Calculated properties

Within DFT-r2SCAN, CrReB (Cmc21) is found to have an energy of formation of -0.28 eV/atom.
Cr1 Cs1 S2 (R-3m) was studied in DFT-r2SCAN, where its energy of formation equals -1.17 eV/atom.
Within DFT-r2SCAN, As1 Ga1 Os4 Ti2 (P4/mmm) is found to have an energy of formation of -0.38 eV/atom.
LiLuTe2 (P-3m1) was studied in DFT-r2SCAN, where its energy of formation equals -1.46 eV/atom.
As2 Ca1 Mg2 (P-3m1) was studied in r²SCAN+rVV10, where its energy of formation equals -1.14 eV/atom.
Cs1 F6 Na1 Th1 (Amm2) was studied in DFT-HSE06, where its energy of formation equals -3.61 eV/atom.
Within DFT-r2SCAN, ordered Rb0.5K0.5PdF3 (Pmma) is found to have an energy of formation of -2.13 eV/atom.
Co1 O3 V1 (C2/m) was studied in r²SCAN+U, where its energy of formation equals -1.97 eV/atom.
Within DFT-r2SCAN, Cu3 Li5 S4 (P-43m) is found to have an energy of formation of -1.00 eV/atom.
Within DFT-HSE06, Ac1 Rb1 S2 (P63/mmc) is found to have an energy of formation of -2.07 eV/atom.
Fe2Hf5O13 (P2/m) was studied in DFT-PBE, where its energy of formation equals -2.88 eV/atom.
I6 Mn1 Tc1 (R3) was studied in r²SCAN+U+rVV10, where its energy of formation equals -0.46 eV/atom.